Calculated properties

When a substitutional In impurity at the Au site (InAu) (site 1 of 3) in La2Au4Ga3Si (No. 21) (1 of 12 replaced) is calculated with r²SCAN, the substitution energy E_sub is 0.25 eV.

When a substitutional Zn impurity at the Ag site (ZnAg) in PtAg2Cu3 (No. 47) (1 of 12 replaced) is calculated with PBEsol, the substitution energy E_sub is -0.94 eV.

When a substitutional Pd impurity at the Nb site (PdNb) in CrB-type NbB (No. 63) (1 of 14 replaced) is calculated with r²SCAN, the substitution energy E_sub is 2.67 eV.

We ran rVV10 on Mg substituting for Sc (3-fold site) in Sc2Ge3S3Te3 (R3m) (1 in 6) and found that its substitution energy E_sub is 0.70 eV.

When a substitutional S impurity at the Te site (STe) (site 1 of 2) in La8GeP3Te4 (No. 166) (1 of 8 replaced) is calculated with r²SCAN, the substitution energy E_sub is -0.80 eV.

We ran SevenNet-0 (machine-learned potential) on a substitutional Cl impurity at the F site (ClF) (5-fold site) in Rb2CuF5 (No. 123) (1 of 20 replaced) and found that its substitution energy E_sub is 1.55 eV.

When Se substituting for O (site 2 of 5) in Y3WO7 (C2221) (1 in 28) is calculated with HSE06 (remark: doubtful: it includes the strain energy of another functional's geometry), the substitution energy E_sub is 4.80 eV.

When a substitutional Bi impurity at the Ti site (BiTi) (site 2 of 2) in D024 TiPt3 (1 of 12 replaced) is calculated with r²SCAN, the substitution energy E_sub is 3.98 eV.

When a substitutional Hg impurity at the Al site (HgAl) (6-fold site) in Ba3Mg2Al7 (No. 166) (1 of 28 replaced) is calculated with HSE06 (remark: doubtful), the substitution energy E_sub is -0.19 eV.

We ran SCAN+rVV10 on a substitutional Pt impurity at the Ir site (PtIr) in TiFeIrGa (No. 216) (1 of 8 replaced) (remark: doubtful: it includes the strain energy of another functional's geometry) and found that its substitution energy E_sub is 0.30 eV.

We ran TM on a substitutional Ga impurity at the Pt site (GaPt) (site 3 of 4) in TiPt4Pd3Si8 (No. 6) (1 of 8 replaced) (remark: doubtful: it includes the strain energy of another functional's geometry) and found that its substitution energy E_sub is 1.97 eV.

We ran r²SCAN+SOC on a substitutional Zn impurity at the In site (ZnIn) in Y3Ru2In (No. 123) (1 of 4 replaced) and found that its substitution energy E_sub is 0.60 eV.